{"compound": "monoclinic ScBiS3", "space_group": "P2_1/m, #11", "method": "PET-OMAD-S (machine-learned potential)", "cell volume per atom [Å3/atom]": 24.7}